ZrPd5Ag2 (space group I4/mmm), (100) surface, 10.1 Å film by r2SCAN => mean nearest-neighbour distance 2.740 Å, film thickness t from the outermost nuclear positions 8.296 Å, closest atom–atom distance 2.671 Å
monoclinic PdSiS3 (space group C2/m, monoclinic) by rev-vdW-DF2 => optical absorption threshold at 10 per micron 1.826 eV, power reflection coefficient at 589 nm 31.81 %, RI at 589 nm 3.429, imaginary refractive index (589 nm) 0.708, RI at 193 nm 2.121, imaginary refractive index (193 nm) 1.661
tetragonal Ti5Pt4Pd (space group P4/mmm, tetragonal) by r2SCAN => electronic DOS in a window of about ±0.4 eV centered on the Fermi energy 0.986 states/eV per atom
hexagonal ZrTi6Sb6 (space group P6/mmm, hexagonal), Ti-site Hf (HfTi), 1 of 12 replaced by HSE06 => substitution energy E_sub 0.4 eV
monoclinic Ti2WSeTe5 (space group Cm, monoclinic) by r2SCAN => electronic DOS in a window of about ±0.4 eV centered on the Fermi energy 0.685 states/eV per atom
orthorhombic ordered Ba0.25Sr0.75Se0.75Te0.25 (space group Immm, orthorhombic) by PET-OMAD-S (machine-learned potential) => isotropic aggregate VS 2.191 km/s, Debye temperature (elastic) 225.9 K
rhombohedral ordered Mg0.5Cd0.5In2O4 (space group R3m, rhombohedral), neutral vacancy on the In sublattice (VIn) (4-fold site), 28-atom host supercell by vdW-DF2 => net spin magnetic moment per cell 3 μB, maximum site-projected spin moment 0.571 μB
Mg5Se4Te (space group I-4m2), (100) surface, 8.6 Å film by WC => ionization energy 5.5 eV
Co2GaGe2 (space group P-3m1), (0001) surface, 18.9 Å film by r2SCAN+rVV10 => electronic DOS in a window of about ±0.2 eV centered on the Fermi energy 0.381 states/eV per atom
orthorhombic CaAg2SiSe4(100) slab (space group I222, orthorhombic), 10.6 Å slab by MS-PBEl => ionization energy 5.1 eV
Mg2Y6C (space group C2/m) by LDA (remark: doubtful: it includes the strain energy of another functional's geometry) => ΔHf -0.1 eV/atom
tetragonal Ta8Pt (space group I4/mmm, tetragonal) by PBEsol => volume 17 Å^3/atom
monoclinic Pd5Au2Zn2(100) slab (space group C2/m, monoclinic), 11.2 Å slab by WC => electronic DOS in a window of about ±0.2 eV centered on the Fermi energy 0.540 states/eV per atom
tetragonal CaAg2AlS4 (space group I-42m, tetragonal), neutral vacancy on the Al sublattice (VAl), 32-atom host supercell by r2SCAN => mean radial displacement of the defect's first coordination shell (positive outward) 0.097 Å, largest displacement magnitude among host-lattice atoms 0.188 Å
KScIn2Br6 (space group R3), neutral In vacancy (site 1 of 2), 30-atom cell by MS0 => maximum site-projected spin moment 0.188 μB
rhombohedral V3InO6 (space group R3, rhombohedral) by PBEsol => ΔHf -2.1 eV/atom
hexagonal La6RhSn2(10-10) slab (space group P-62m, hexagonal), 14.7 Å slab by r2SCAN => surface energy γ 0.8 J/m2
tetragonal Ti5Sb3(101) slab (space group I4/mcm, tetragonal), 12.0 Å slab by r2SCAN => surface energy γ 1.0 J/m2
tetragonal CaRhAl5 (space group P4/mmm, tetragonal), Ca-site Na (NaCa), 1 of 4 replaced by r2SCAN => a-axis lattice constant 4.282 Å, lattice parameter c 6.853 Å, mean dopant–neighbour distance over the 12 closest atoms 2.977 Å, relative change in mean atomic volume -0.857 %
ZrTi2SiO8 (space group Cmmm), (010) surface, 9.7 Å film by HSE06 => calculated minimum direct band gap 2.777 eV
rhombohedral Sc4Ir3Ag(11-20) slab (space group R-3m, rhombohedral), 6.8 Å slab by HSE06 (remark: doubtful: it includes the strain energy of another functional's geometry) => surface energy γ 1.7 J/m2
Sb2OSSe (space group C2/m), sheet, 2 layers by r2SCAN+D3(BJ) => ionization energy 5.3 eV
monoclinic ScHfTe4 (space group P2/m, monoclinic) by rVV10 => electronic DOS in a window of about ±0.4 eV centered on the Fermi energy 0.422 states/eV per atom
W2Mo7Pt3 (space group Pm), Hf substituting for Mo (site 3 of 4), 1 in 14 by PBEsol => electronic DOS in a window of about ±0.4 eV centered on the Fermi energy 0.857 states/eV per atom